Computed values

O vacancy decorated with H and F near the interface of amorphous SiO2 on amorphous InGaZnO4, 1.6 Å into the amorphous SiO2 from interface 1 by r²SCAN (remark: one site in one model; one charge is only metastable; includes a wider rearrangement of the stack; the same calculation in HSE06 missed its lab check) -> defect level (+2/0) above E_V of a-InGaZnO4 2.61 eV
N substituting for O near the a-Al2O3/a-InGaZnO4 interface, 0.6 Å into the amorphous InGaZnO4 from interface 2, at a site bonded to 1 Al + 1 Ga + 1 In by HSE06 (remark: one site in one model; the glass itself may hold the carrier; this method missed its lab check) -> defect level (0/-1) above E_V of a-InGaZnO4 2.26 eV, energy from the 0/-1 transition level up to the amorphous InGaZnO4 CBM 0.36 eV, defect level (0/-1) above E_V of a-Al2O3 2.14 eV, energy from the 0/-1 transition level up to the amorphous Al2O3 CBM 3.30 eV
Zn substituting for Hf near the a-HfO2/a-InGaZnO4 interface, 1.3 Å into the amorphous HfO2 from interface 2, at a site bonded to 6 O by r²SCAN (remark: one site in one model; the glass itself may hold the carrier; includes a wider rearrangement of the stack; involves a charge at which the stack's own anions bond to each other; the same calculation in HSE06 missed its lab check) -> defect level (+2/0) above E_V of a-InGaZnO4 0.70 eV, defect level (0/-2) above E_V of a-InGaZnO4 1.17 eV